Computed values

The vacancy–Mg complex (V_Al–Mg_Al) in w-AlN (charge 0, spin 1, about Cs symmetry, nucleus: Al with 4 N at 1.87 to 1.88 Å, 5.11 Å from the atom with the most spin, mean of 2 alike) was studied in DFT-HSE06 (remark: the ground state is unsure; may be spin-contaminated), where its ²⁷Al nuclear quadrupole coupling constant (NQCC) equals 2.96 MHz, its EFG asymmetry parameter η equals 0.76, its integrated spin magnetization in the atom's Voronoi volume equals 0.001 electrons, its integrated s spin density inside the atomic PAW sphere equals -0.003 electrons, its spin-up minus spin-down p occupation in the atom's PAW sphere equals -0.005 electrons and its d-orbital spin population in the atom's PAW sphere equals 0.005 electrons.